With VASP (PBE), we obtain for In₄PAs₃ on +2.2%-strained AlIn₃As₄ (cation first) (remark: positive if it keeps its carrier in the second material) a valence band offset of -0.0660 eV and a conduction-band offset ΔEc of -0.188 eV.
With VASP (PBE), we obtain for Ge7Sn on SiGe3 at −1.2% strain (remark: positive if it keeps its carrier in the second material) a valence band offset of -0.448 eV and a conduction-band offset ΔEc of -0.264 eV.
Calculations on cation-first AlGaAs₂/Ga₃InAs₄ at +1% strain with Te–Zn pairs with HSE06 with PBE spin-orbit shift and PBE potential alignment (remark: positive if it keeps its carrier in the second material) yield a valence band offset of -0.365 eV and a conduction-band offset ΔEc of 1.11 eV.
With our DFT code (PBE), we obtain for GaInP₂ on −0.8%-strained GaInAs₂ (cation first) (remark: positive if it keeps its carrier in the second material) a valence band offset of 0.246 eV and a conduction-band offset ΔEc of 0.558 eV.